1. In₂TeSe₄ (No. 87): HSE06 computed smallest direct band-gap energy Eg,dir 2.21 eV
2. Ba₂Rh (No. 225), (331) face: PBE E_vac − EF 2.29 eV
3. aluminum-doped 4H-SiC with a doping concentration of 10^19 cm⁻³, grown at 2175 °C, an anion share of 1 and a hydrogen pressure of 10^−1 bar: r²SCAN (remark: hydrogen from H2 or its compound with the anion, whichever gives it the lower chemical potential) log10 of the hole concentration in cm⁻³ 18.25, acceptor ionisation energy 0.160 eV, common logarithm of the compensating charge per cubic centimetre 13.91, chemical potential excess over saturation -1.43 eV
4. GaN: GaN with 1 O added, and 1 Ga and 1 N removed, in charge state −1, structure 303b6c: r2SCAN E − E_initial -1.21 eV
5. CdBe₃Se₄ (No. 121): GW (G₀W₀@r²SCAN) computed bandgap 4.21 eV
6. Y2AsI2 (R-3m): vdW-DF-cx heat of formation -1.56 eV/atom
7. Ru₂Al₃ (No. 139), (001) face: RPBE Ead of H using RPBE -0.01 eV, ΔE_ads(CH₃) at the RPBE level 0.43 eV, RPBE adsorption energy of H relative to that of CH₃ -0.44 eV
8. IrGaSn (No. 64): r2SCAN average volume per atom 18.6 Å^3/atom